First-principles data

When the reaction BClI2(g) + e⁻ → BClI⁻(g) + I(g) is calculated with PBE0-D3(BJ)//ωB97X-D3(BJ) (remark: not checked against measurements), the thermochemical threshold energy at 0 K is 1.86 eV. We ran PBE0-D3(BJ)//ωB97X-D3(BJ) on the gas-phase dissociative ionization e⁻ + B(NH2) → B + NH2⁺ + 2 e⁻ (remark: not checked against measurements) and found that its thermochemical threshold energy at 0 K is 16.63 eV. When the gas-phase dissociative electron attachment e⁻ + HfCl2(OMe)2 → HfCl(OMe)2 + Cl⁻ is calculated with PBE0-D3(BJ)//ωB97X-D3(BJ) (remark: not checked against measurements), the thermochemical threshold energy at 0 K is 1.75 eV. When the dissociative (e,2e) reaction of gas-phase HfCl(NH2) leading to neutral Hf(NH2) and the Cl⁺ ion is calculated with PBE0-D3(BJ)//ωB97X-D3(BJ) (remark: not checked against measurements; the spin-orbit correction may lower a closed shell slightly too much), the thermochemical threshold energy at 0 K is 18.17 eV. When the gas-phase dissociative electron attachment e⁻ + SiMe3(NCO) → SiMe3 + NCO⁻ is calculated with r2SCAN-D4//ωB97X-D3(BJ) (remark: not checked against measurements), the thermochemical threshold energy at 0 K is 1.79 eV. We ran ωB97M-V//ωB97X-D3(BJ) on dissociative attachment (e + Co(OH) → OH⁻ + Co, gas phase) (remark: not checked against measurements; spin-contaminated) and found that its thermochemical threshold energy at 0 K is 2.05 eV. When the gas-phase ion-pair formation e⁻ + Si(CH2Ph)Cl3 → SiCl3⁻ + CH2Ph⁺ + e⁻ is calculated with ωB97M-V//ωB97X-D3(BJ) (remark: not checked against measurements), the thermochemical threshold energy at 0 K is 7.69 eV. When the reaction HfCl3I(g) + e⁻ → HfCl3⁺(g) + I⁻(g) + e⁻ is calculated with B2GP-PLYP-D3(BJ)//ωB97X-D3(BJ) (remark: not checked against measurements), the thermochemical threshold energy at 0 K is 8.68 eV. When the gas-phase dissociative electron attachment e⁻ + InCl2(NMe2) → InCl(NMe2) + Cl⁻ is calculated with ωB97M-V//ωB97X-D3(BJ) (remark: not checked against measurements), the thermochemical threshold energy at 0 K is 0.15 eV. We ran r2SCAN-D4//ωB97X-D3(BJ) on the gas-phase dissociative ionization e⁻ + GeH3(NHMe) → GeH3⁺ + NHMe + 2 e⁻ (remark: not checked against measurements) and found that its thermochemical threshold energy at 0 K is 11.14 eV. When the gas-phase dissociative ionization e⁻ + SiMeBr3 → SiMeBr2⁺ + Br + 2 e⁻ is calculated with PBE0-D3(BJ)//ωB97X-D3(BJ) (remark: not checked against measurements), the thermochemical threshold energy at 0 K is 11.08 eV. We ran ωB97M-V//ωB97X-D3(BJ) on the dissociative (e,2e) reaction of gas-phase SiF(NH2)2 leading to neutral Si(NH2)2 and the F⁺ ion (remark: not checked against measurements) and found that its thermochemical threshold energy at 0 K is 21.82 eV. We ran r2SCAN-D4//ωB97X-D3(BJ) on the gas-phase dissociative ionization e⁻ + GeCl(NH2) → Ge(NH2)⁺ + Cl + 2 e⁻ (remark: not checked against measurements) and found that its thermochemical threshold energy at 0 K is 11.18 eV. We ran PBE0-D3(BJ)//ωB97X-D3(BJ) on the reaction GeH2Cl(g) + e⁻ → GeH2⁻(g) + Cl(g) (remark: not checked against measurements) and found that its thermochemical threshold energy at 0 K is 1.98 eV. When the dissociative (e,2e) reaction of gas-phase MoClBr3 leading to neutral MoClBr2 and the Br⁺ ion is calculated with ωB97M-V//ωB97X-D3(BJ) (remark: not checked against measurements), the thermochemical threshold energy at 0 K is 14.35 eV. We ran PBE0-D3(BJ)//ωB97X-D3(BJ) on the gas-phase dissociative electron attachment e⁻ + ZnEt(NEt2) → ZnEt⁻ + NEt2 (remark: not checked against measurements) and found that its thermochemical threshold energy at 0 K is 2.15 eV.